DFT results

RPBE + Boltzmann transport with electron-phonon scattering gives Heusler ScNi2Sn (#225) (remark: the same calculation in r2SCAN missed its lab check on Hall coefficients for a constant mean free path) an ordinary R_H (295 K, B → 0) of 5.72 ×10⁻¹⁰ m³/C and a μ_Hall (T = 295 K, e-ph scattering only) of 13 cm² V⁻¹ s⁻¹.
optB86b-vdW predicts that a parallel bilayer of BN in Ab Bc stacking (at +2% biaxial strain, sites lettered from the bottom, anions in capitals) (remark: not checked against measurements) has an E_v vs. top-surface vacuum level of -5.927 eV and a conduction band minimum relative to the top vacuum level of -1.588 eV.
ωB97X-D3(BJ) predicts that the gas-phase silylation reaction GaF3 + SiH2Cl2 → Ga(SiHCl2)F2 + HF has a distance between the newly bonded Ga and Si atoms in the first product of 2.37 angstrom, a Mayer's bond order for the new gallium-silicon bond in the first-listed product of 0.89, a Hirshfeld partial charge on the Ga atom of the first product of 0.57 e, a newly formed H–F bond distance in product 2 of 0.93 angstrom and a Mayer bond order between the newly bonded H and F atoms in the second product of 0.97.
r2SCAN meta-GGA gives Fe_i migration in hafnium zirconium oxide (HfZrO4) (#7) (an ordered alloy, path: the lowest for long-range travel along one line, charge 0) (remark: a rival form or path lies close; the supercell may bias an open shell's anisotropy; not checked against measurements) a migration energy E_m at ΔV/V_0 = -1.5% (hydrostatic) of 1.782 eV, a migration energy E_m at ΔV/V_0 = +1.5% (hydrostatic) of 1.702 eV, a diffusion barrier at -2% equibiaxial strain in the (001) plane of 1.909 eV, a diffusion barrier at +2% equibiaxial strain in the (001) plane of 1.552 eV, a hopping barrier at ε = -1% under uniaxial stress σ ∥ [100] of 1.797 eV and a hopping barrier at ε = +1% under uniaxial stress σ ∥ [100] of 1.687 eV.
r2SCAN meta-GGA gives an O atom (bonded to 2 In, 1 Ga and 1 Zn; 2.84 Å from the defect) at interstitial H (charge +1; as a hydroxyl; nearest metals Zn at 2.5 Å, Zn at 2.5 Å, In at 2.8 Å, In at 2.8 Å and Ga at 2.9 Å) in low-density a-InGaZnO4 (ρ = 5.24 g/cm³) (remark: such values missed their lab check; a learned potential made the glass; includes a lasting rearrangement of the glass) a ¹⁷O quadrupolar coupling constant C_Q of 2.13 MHz and an asymmetry parameter η of the electric field gradient tensor of 0.34.
r2SCAN meta-GGA predicts that a free-standing 1.12 nm thick (111) film of intermetallic RhAl (#221) (13-atomic-layer slab with two Al-terminated surfaces) has a relaxed interlayer spacing d_1,2 (layers numbered from the top) of 0.850 angstrom, a relaxed interlayer spacing d_2,3 (layers numbered from the top) of 0.658 angstrom and a relaxed interlayer spacing d_3,4 (layers numbered from the top) of 1.041 angstrom.
DFT (PBEsol) gives randomly placed Ni vacancies in intermetallic Ni2Al3 (#164) (15% of Ni sites, equivalent to 6.0 per 100 total lattice sites) a crystal density of 4.50 g/cm^3 and a relative volume difference from the pristine crystal with the same number of sites (uncertain by 0.5 percentage points or more) of -1.0 %.
rev-vdW-DF2//r2SCAN+rVV10 gives AlMe2Cl adsorbed on hydroxylated monoclinic ZrO2(-111), with 4.5 bridging OH per nm² (associative (non-dissociative) adsorption at 0.75 nm⁻²) (remark: not checked against measurements; partly dissociated, with a bond stretched by over 18%; counts from the monomer, though the vapour can be largely dimers; a bond of the surface opens) an adsorption energy E_ads (negative = exothermic) of -2.41 eV.
B2GP-PLYP-D3(BJ)//ωB97X-D3(BJ) gives the gas-phase ion-pair formation e⁻ + BH2Me → BH2⁺ + CH3⁻ + e⁻ (remark: not checked against measurements) a 0 K thermochemical threshold energy of 12.65 eV.
ωB97M-V/SMD//B3LYP-D4 gives the first transition state in the aqueous cleavage of the Hf-O bond of Hf(OH)3-OAl(OH)2(H2O) (a cluster model of doped or mixed HfO2) by HF2⁻ (3 further explicit waters, etchant at 1 mol/L, a path on which the metal first binds the new group; at this point: Hf-F forms) a Wiberg bond index of the Hf–O bond to the leaving group of 0.45, an IAO charge on the central Hf atom of 1.77 e, an intrinsic atomic orbital (IAO) charge of the departing oxygen of -0.88 e and a Hf-F WBO (bond being formed) of 0.09.
PBEsol at r2SCAN's lattice gives C on Si's site next to interstitial F in diamond cubic Si (Fd-3m) (charge +1, C1 but nearly Cs symmetry) a F–Si separation averaged over 2 neighbours of the defect's fluorine atom (64-site supercell, single-k-point sampling) of 1.780 angstrom and a C–Si separation averaged over 2 neighbours of the defect's carbon atom (64-site supercell, single-k-point sampling) of 1.966 angstrom.
r2SCAN meta-GGA predicts that polar orthorhombic (Pca21) Hf0.5Zr0.5O2 ((011) film at -1% biaxial strain, one quasi-random Hf16Zr16O64 cell) (remark: not checked against measurements) has an ε_r^S (static, mean) of 22.9, a low-frequency dielectric constant along the growth direction at constant strain of 24.7, a mean optical dielectric constant of 4.88, an ε_11^S (static, a = long axis) of 19.8, a static relative permittivity ε_r along the b axis at constant strain of 25.1 and a static dielectric constant along the polar c axis at fixed strain of 23.7.
r2SCAN meta-GGA predicts that cubic Laves phase SrPd2 (#227) (crystal structure from r2SCAN) has a resistivity–mean free path product, constant-λ approximation of 31.4 ×10⁻¹⁶ Ω m².
harmonic transition-state theory on optB88-vdW//rev-vdW-DF2 predicts that the surface reaction CHNC(CH3)NC(ads) + O(ads) → CNC(CH3)NC(ads) + OH(ads) on Rh(111) (remark: the same calculation in rev-vdW-DF2 missed its lab check on barriers) has a log10 of the forward reaction rate per site in s⁻¹ at unit coverages and 200 °C of -1.5, a log10 of the forward reaction rate per site in s⁻¹ at unit coverages and 300 °C of 1.2, a log10 of the forward reaction rate per site in s⁻¹ at unit coverages and 400 °C of 3.1 and a common logarithm of the rate constant of the back reaction in s⁻¹ per site, at 300 °C and unit coverages of -0.4.
r2SCAN ΔSCF on r2SCAN+rVV10 geometries predicts that a surface O atom (bonded to N of the adsorbate; 2.2 Å above the adsorbate-free surface's top heavy atom) beside reacted NF3 (split into NO (with O from the slab, with no bond to the surface) and 3 × F (on Hf)) on bare, unpassivated (-111) surface of the monoclinic polymorph of HfO2 (coverage 0.76 × 10¹⁴ cm⁻²) (remark: its lab check passed, but had no case like this; other products may be lower; less sure, as electrons probably drifted into a level that the hole pulls down) has a BE(O 1s) relative to E_vac of the surface prior to adsorption (single-line experimental calibration) of 541.52 eV, an O 1s binding energy shift relative to the substrate peak of 6.04 eV and a relaxation contribution to the O 1s chemical shift with respect to the substrate peak of 0.02 eV.
rev-vdW-DF2 predicts that SiH2SiH2* on Mo(111) has a net Bader charge of the adsorbate of -0.73 e, an adsorption-induced work function shift Δφ for a surface area of 1.2 nm² per adsorbate of 0.16 eV and a highest harmonic vibrational frequency of the adsorbate of 2067 cm⁻¹.
HSE06 band edges on the r2SCAN+rVV10 line-up predicts that a short-circuited Ru(0001)/Hf0.5Zr0.5O2(111)/Ru(0001) capacitor with a polar Pca2_1 film (d = 6 cation planes, ordered cation sublattice, hcp Ru strained to be commensurate with the film, one domain, abrupt junctions, P referred to cubic fluorite, added N to outermost cation ratio of 1/2 at the top junction, P↑ (toward the top)) (remark: this method missed its lab check) has an electron Schottky barrier height with polarization pointing away from the interface of 2.29 eV, a conduction-band offset from the electrode Fermi level (P toward the interface) of 2.59 eV, a φ_Bp at the interface where P points from the electrode into the film of 3.46 eV and a φ_Bp at the interface where P points from the film into the electrode of 3.17 eV.
ωB97X-D3(BJ) gives the transition state of the gas-phase reaction Ru(chd)(CO)2 + SiH3NHSiH3 → RuH(N(SiH3)2)(chd)(CO)2 (singlet path; second reactant: a molecular model of an imide bridge; surface modeled: silicon nitride; chd: 1,3-cyclohexadiene) an absolute frequency of the imaginary mode of 1071 cm⁻¹ and a Hirshfeld fragment charge (first reactant) of 0.32 e.
transition-state theory on rev-vdW-DF2//r2SCAN+rVV10 predicts that the reaction Hf(NMe2)4 → C8H23HfN4* + H* (by C-H scission; Hf(NMe2)4 = tetrakis(dimethylamido)hafnium) at a full inhibitor layer of pyridine (bound by pyridine → pyridine*; 2.5 per nm²), less one molecule per cell, on bare Ru(0001) surface (1.57 nm² supercell, gas pressure 10 Pa) (remark: not checked against measurements; other bonds change too; the inhibitors move aside, over an unknown barrier; with estimated vibrations) has an Arrhenius parameter E_a for the rate constant from the adsorbed state at 250 °C of 0.09 eV, a log10 k_fwd (k_fwd in s⁻¹, adsorbed reactant) at 250 °C of 7.8, a log10(k_−1/s⁻¹) for the reverse step at 250 °C of 8.5 and a log10 of the reactive sticking probability at 250 °C of -2.8.
transition-state theory on rev-vdW-DF2//r2SCAN+rVV10 predicts that the reaction O-H* + Al(iBu)3 → O-Al(iBu)2* + isobutane (Al(iBu)3 = triisobutylaluminium) on methylated amorphous SiO2 (a model of SiOCH), with 2.8 Si-CH3 and 1.4 OH per nm² (1.45 nm² cell, gas at 10 Pa) (remark: this method missed its lab check on sticking probabilities; crowded by its periodic images; one patch of a glass that a learned potential made; the slab may have a lower form) has a log10 of the site-normalized net reaction rate in s⁻¹ at 150 °C, with competing channels neglected of 4.3, a log10 of the site-normalized net reaction rate in s⁻¹ at 250 °C, with competing channels neglected of 4.2, a log10 of the site-normalized net reaction rate in s⁻¹ at 350 °C, with competing channels neglected of 3.9 and a log10 of the site-normalized net reaction rate in s⁻¹ at 450 °C, with competing channels neglected of 3.3.
r2SCAN meta-GGA predicts that gadolinium-doped wurtzite Ga0.75Sc0.25N (8.33% of cation sites) (stress-free, one Ga32Sc12Gd4N48 SQS, homogeneous ferroelectric reversal along the path through the layered-hexagonal nonpolar reference) (remark: the same calculation in r2SCAN+rVV10 missed its lab check; real films switch at far lower fields) has a forward-switching intrinsic E_c, from the steepest gradient of the energy–polarization path of 22.9 MV/cm and an intrinsic coercive field from the maximum slope of the switching path, backward of 22.4 MV/cm.
harmonic transition-state theory on RPBE//rev-vdW-DF2 gives the reaction Ru(CH3NC(CH3)NCH2)(Me-amd)(CO)2* → Ru(Me-amd)(CO)2* + CH3NC(CH3)NCH2* on Al-terminated RuAl(100) (Me-amd: N,N'-dimethylacetamidinate) a log10 of the rate constant of the forward reaction in s⁻¹ at 200 °C of 13.0, a log10 of the rate constant of the forward reaction in s⁻¹ at 300 °C of 13.1, a log10 of the rate constant of the forward reaction in s⁻¹ at 400 °C of 13.1 and a common logarithm of the rate constant of the back reaction in s⁻¹ per site, at 300 °C and unit coverages of 0.4.
DD-RSH-CAM predicts that the P interstitial (P_i) in anatase TiO2 (remark: a lower state may be missing; an unsure finite-size correction; this method missed its lab check on levels) has an emission bandwidth at 300 K for hole capture by a center of charge +4 of 0.80 eV.
r2SCAN+rVV10 gives the reaction N-H* + N-SiH2Cl* → (N)2SiH2* + HCl (later ligand exchange; following N-H* + SiH2Cl2 → N-SiH2Cl* + HCl; the grafted Si is bonded to one NH of the surface) on β-Si3N4(0001) surface with 6.0 NH2/nm² and 6.0 NH/nm² (1.50 nm² simulation cell) (remark: not checked against measurements) a reaction energy to separated products at the most favorable site found of 1.18 eV.
r2SCAN meta-GGA gives an extra Zn atom in amorphous AlN (charge +2, Fermi level at mid-gap, mean over cells' lowest sites) (remark: not checked against measurements; a learned potential made the glass) a formation energy with μ_Zn = E(bulk Zn) of 1.64 eV and a solution energy relative to a free Zn atom of 0.16 eV.
r2SCAN + defect scattering theory gives interstitial Ir in Al3Ir (P63/mmc) (remark: not checked against measurements; the lattice has imaginary phonons in one or more functionals; may not be converged with the cell's size; a host atom left its site as it relaxed; may depend on the cell's size) an orientationally averaged specific residual resistivity (dilute limit) of 89.2 μΩ cm per at.%, a dilute-limit defect resistivity per at.% for current along a of 86.1 μΩ cm per at.% and a Δρ_0,c per at.% in the dilute limit of 95.5 μΩ cm per at.%.
ωB97M-V//ωB97X-D3(BJ) predicts that gaseous Ni(CO)2(py) (name: dicarbonyl(pyridine)nickel) (remark: not checked against measurements) has an electron affinity (vertical) of 0.20 eV, an EA (adiabatic) of 0.52 eV and a vertical detachment energy of the anion of 0.65 eV.
DFT (PBEsol) gives a (110)-oriented rock-salt MgO/BeO superlattice (2/2 periodicity in cation planes, mechanically free, P1 space group, pseudocubic axes chosen so that a ≤ b) (remark: not checked against measurements; the rock-salt cell is probably only metastable) a unit-cell edge length a of 4.093 angstrom, a b-axis length of 4.096 angstrom, a c-axis length of 4.297 angstrom, a unit-cell volume per formula unit (V/Z) of 17.94 Å3 and a largest absolute difference between a cell angle and 90° of 4.0 °.
r2SCAN-D4//ωB97X-D3(BJ) gives the NH2⁻ + B DEA channel of gaseous B(NH2) (remark: not checked against measurements) a 0 K thermochemical threshold energy of 4.89 eV.
r2SCAN meta-GGA gives hydrogen interstitial (H_i) in a-In-Ga-Zn-O with In:Ga:Zn = 5:1:3 (per-site values, averaged) (remark: a learned potential made the glass; probably too shallow; leaves out levels buried in the valence band, so may be too shallow) an occupied Kohn-Sham level of H relative to the CBM, charge state -1 of -0.73 eV.
rev-vdW-DF2 gives Al(N(CH3)2)3Cl on Al/Co-terminated CoAl(110) a minimum Al(ads)-Al(surf) bond distance of 2.94 angstrom, a smallest bond length between N of the adsorbate and Al of the surface of 2.10 angstrom, a smallest bond length between N of the adsorbate and Co of the surface of 2.12 angstrom, a longest intra-adsorbate Al-N bond length of 1.93 angstrom, a C–N bond length in the adsorbate of 1.49 angstrom and an Al–Cl bond length in the adsorbate of 2.18 angstrom.
PBE0-D3(BJ) predicts that the gas-phase reaction [Sr(NEt2)2]2 → 2 Sr(NEt2)2 (remark: not checked against measurements) has a dissociation enthalpy ΔH at 298 K of 225.7 kJ mol⁻¹ and an entropy of reaction at 298 K and 1 bar of 257 J/(mol K).